Simulation summary

PW6B95-D3(BJ)//ωB97X-D3(BJ) run on reactant complex of the gas-phase addition MoO2(acac)2 + SiH2Cl2 → MoO(SiH2ClO)(acac)2Cl, singlet; acac: acetylacetonate (remark: not checked against measurements) finished: H_rel (298 K, separated reactants as zero) = -28.9 kJ mol⁻¹
PBE0-D3(BJ)//ωB97X-D3(BJ) run on gas-phase intermediate on the protolysis route from Ta(OH)₂I₃ + H₂O to Ta(OH)₃I₂ + HI, singlet spin state, no reacting bonds other than H–O (old) and Ta–O (new) (remark: not checked against measurements) finished: H_rel (298 K, separated reactants as zero) = -25.8 kJ mol⁻¹
r2SCAN-D4//ωB97X-D3(BJ) run on ligand-transfer intermediate in the gas-phase reaction CoCl₂ + Zn(C₂H₅)₂ → Co(C₂H₅)Cl + Zn(C₂H₅)Cl, quartet, with both the old and the new bonds (remark: not checked against measurements) finished: H_rel (298 K, separated reactants as zero) = -101.0 kJ mol⁻¹
PW6B95-D3(BJ)//ωB97X-D3(BJ) run on product complex of the gas-phase ligand exchange Co(tmeda)Cl2 + Zn(C2H5)2 → Co(tmeda)(C2H5)Cl + Zn(C2H5)Cl, quartet; tmeda: tetramethylethylenediamine (remark: not checked against measurements) finished: H_rel (298 K, separated reactants as zero) = -45.5 kJ mol⁻¹
PW6B95-D3(BJ)//ωB97X-D3(BJ) run on reactant complex of the gas-phase ligand exchange W((CH3)3CN)2(N(CH3)2)2 + BH3 → WH((CH3)3CN)2(N(CH3)2) + BH2N(CH3)2, 2S+1 = 1 (remark: not checked against measurements) finished: H_rel (298 K, separated reactants as zero) = -172.8 kJ mol⁻¹
ωB97M-V//ωB97X-D3(BJ) run on post-reaction complex of the ligand exchange WO₂(C₂H₅)Cl + Zn(C₂H₅)₂ → WO₂(C₂H₅)₂ + Zn(C₂H₅)Cl in the gas phase, 2S+1 = 1 (remark: not checked against measurements) finished: H_rel (298 K, separated reactants as zero) = -111.1 kJ mol⁻¹
PBE0-D3(BJ)//ωB97X-D3(BJ) run on the reactant complex of the gas-phase protolysis TaH3Cp2 + CH3C(O)OH → TaH3(CH3C(O)O)Cp + CpH, singlet (remark: not checked against measurements) finished: H_rel (298 K, separated reactants as zero) = -39.1 kJ mol⁻¹
PBE0-D3(BJ)//ωB97X-D3(BJ) run on reactant complex (RC) of the silylation NiCl₂(g) + SiHCl₃(g) → Ni(SiCl₃)Cl(g) + HCl(g), on the triplet surface (remark: not checked against measurements) finished: H_rel (298 K, separated reactants as zero) = -33.3 kJ mol⁻¹
PBE0-D3(BJ)//ωB97X-D3(BJ) run on reactant adduct in the vapor-phase ligand-exchange step Ta(CH₃)₃Cl₂ + GeH₄ → TaH(CH₃)₂Cl₂ + GeH₃CH₃, 2S+1 = 1 (remark: not checked against measurements) finished: H_rel (298 K, separated reactants as zero) = -5.5 kJ mol⁻¹
ωB97M-V//ωB97X-D3(BJ) run on the reactant complex of the gas-phase oxidative addition Rh(C2H4)(acac) + N2H4 → Rh(C2H4)(acac)(NH2)2, singlet; acac: acetylacetonate (remark: not checked against measurements) finished: H_rel (298 K, separated reactants as zero) = -155.1 kJ mol⁻¹
r2SCAN-D4//ωB97X-D3(BJ) run on post-reaction complex of the ligand exchange BCl₂CH₃ + Al(CH₃)₃ → BCl(CH₃)₂ + Al(CH₃)₂Cl in the gas phase, 2S+1 = 1 (remark: not checked against measurements) finished: H_rel (298 K, separated reactants as zero) = -154.1 kJ mol⁻¹
PBE0-D3(BJ)//ωB97X-D3(BJ) run on the reactant complex of the gas-phase ligand exchange CuI + TiCl4 → CuCl + TiCl3I, singlet (remark: not checked against measurements) finished: H_rel (298 K, separated reactants as zero) = -85.3 kJ mol⁻¹
PW6B95-D3(BJ)//ωB97X-D3(BJ) run on reactant complex of the gas-phase protolysis Ir(Me-amd)(CO)2 + HI → IrI(CO)2 + HMe-amd, singlet; HMe-amd: N,N'-dimethylacetamidine, Me-amd: N,N'-dimethylacetamidinate (remark: not checked against measurements) finished: H_rel (298 K, separated reactants as zero) = -43.0 kJ mol⁻¹
r2SCAN-D4//ωB97X-D3(BJ) run on reactant complex of the gas-phase abstraction Cu(P(CH3)3)Cp + CH3 → Cu(P(CH2)(CH3)2)Cp + CH4, in the doublet electronic state (remark: not checked against measurements) finished: H_rel (298 K, separated reactants as zero) = -5.5 kJ mol⁻¹
r2SCAN-D4//ωB97X-D3(BJ) run on reactant adduct in the vapor-phase ligand-exchange step RuH₂Cl₂ + SiH₄ → RuH₃Cl + SiH₃Cl, on the triplet surface (remark: not checked against measurements) finished: H_rel (298 K, separated reactants as zero) = -30.8 kJ mol⁻¹
PW6B95-D3(BJ)//ωB97X-D3(BJ) run on ligand-transfer intermediate in the gas-phase reaction WO(CH₃)Cl₃ + Al(CH₃)₃ → WO(CH₃)₂Cl₂ + Al(CH₃)₂Cl, total spin 0, having both the existing and the new bonds (remark: not checked against measurements) finished: H_rel (298 K, separated reactants as zero) = -33.3 kJ mol⁻¹